DFT results

At the r2SCAN+rVV10 level, Ag4HfTe4 (space group I-42m) shows an energy of formation of -0.32 eV per atom.
According to r2SCAN, MnP-type MoAs has an energy of formation of -0.27 eV per atom.
At the r2SCAN level, monoclinic Sr2Ca3P4 (space group P2_1/c) shows an energy of formation of -1.32 eV per atom.
At the r2SCAN+rVV10 level, Sn(PF6)F (space group P1) shows an energy of formation of -2.74 eV per atom.
At the r2SCAN level, tetragonal ordered BeTe0.5Se0.5 (space group P-4m2) shows an energy of formation of -0.66 eV per atom.
According to r2SCAN+U, orthorhombic Mg3Fe2O7 (space group Cmc2_1) has an energy of formation of -2.14 eV per atom.
At the r2SCAN level, hexagonal Li2CuAs (space group P6_3/mmc) shows an energy of formation of -0.59 eV per atom.
Measurements on CaSO4 (P6222) find a formation enthalpy of -340.27 kcal/mol (soluble, α). According to r2SCAN, hexagonal CaSO4 (space group P6_222) has an energy of formation of -2.38 eV per atom.